Formula  Space group  System  Method  Result
NaSr3TaO6  #167  -  r2SCAN meta-GGA  bulk elastic modulus 102 GPa
Ba3ZnNb2O9  #164  -  HSE06 hybrid DFT  calculated bandgap energy 4.35 eV
BaGdO3  R-3c  (10-14) surface  r2SCAN meta-GGA  γ_surf 0.63 J/m2
(111) Pt7Sn surface  #225  -  r2SCAN meta-GGA  γ_surf 1.47 J/m2